Computed values

Calculations on Li₃Pd₂ (R3̄m, #166) with r²SCAN yield an electrical resistivity due to phonon scattering at 300 K along the least resistive direction of 6.57 μΩ-cm, a ratio of the largest to the smallest principal resistivity of 1.74, a phonon contribution to the resistivity at 77 K (Ziman formula, r2SCAN meta-GGA) of 1.60 μΩ-cm, a temperature coefficient of the phonon-limited resistivity at 300 K in r2SCAN of 0.373 % per K, a Drude momentum relaxation time at T = 300 K calculated with r²SCAN of 22.7 fs and a plasma energy ħω_p (r2SCAN) of 4.84 eV. With r²SCAN, we obtain for BaAgO₂ (P4₂/mmc, #131) a ΔH_f of -1.57 eV per atom. Calculations on Sr₂NH (R3̄m, #166) with DD-r2SCANH with spin-orbit coupling yield a calculated band-gap energy of 3.27 eV. With HSE06+D3, we obtain for YAgTe₂ (P4̄2₁m, #113) a ΔH_f of -1.12 eV per atom. With r2SCAN+rVV10, we obtain for Li3B4C4 (P-6m2) a volumetric mass density of 2.06 g/cc, an E_coh of 5.83 eV per atom and an electronic DOS g(E_F) of 0.172 per eV per atom. Calculations on Ge₂SiO₆ (P312, #149) with r2SCAN+rVV10 yield a net spin moment of 0.00 μB/atom. With r²SCAN, we obtain for CdSiP₂ (Pna2₁, #33) an ε_∞ of 9.50, a min. optical phonon freq. (Γ point) of 59 cm-1 and a maximum zone-center phonon frequency with LO-TO splitting of 516 cm-1. Calculations on NaIn₂Cl₃ (Cmmm, #65) with HSE yield a calculated band-gap energy of 1.13 eV. Calculations on rhombohedral KIO₃ with r²SCAN (remark: without LO-TO splitting) yield a top zone-centre optical mode of 746 cm-1. With PBEsol with the coupling to phonons, we obtain for LuZrGe (P4/nmm) a Sommerfeld constant γ of 7.08 mJ/(mol K²). With r2SCAN+rVV10, we obtain for Na₂MgZnP₂ (Ibam, #72) a net spin moment of 0.00 μB/atom. Calculations on BaSrNH (R-3m) with r2SCAN+rVV10 yield a volumetric mass density of 4.66 g/cc and an E_coh of 3.58 eV per atom. Calculations on CdGa2I2Br6 (P-3) with r²SCAN (remark: or more) yield an effective hole mass m_h* along the direction of largest mass of 50 m_0. Calculations on TmPt4Al (P4/mmm) (no spin) with r²SCAN yield a ΔH_f of -1.19 eV per atom. With r2SCAN+rVV10, we obtain for MgZr₂CF₄ (P3̄m1, #164) a minimum plasma frequency over polarization directions of 0.01 eV, a planar-surface α_s of 45 %, a LSPR quality factor −ε′/ε″ (λ = 1550 nm) of 2.66, a R at 1550 nm of 67 % and a polarization-dependent reflectance difference (1550 nm) of 72 points. Calculations on Na₄Li₂Te₅ (Imm2, #44) with r²SCAN yield a volumetric mass density of 3.88 g/cc, a signed distance to the hull of all other phases (positive above) of 112 meV/atom and an E_coh of 2.57 eV per atom.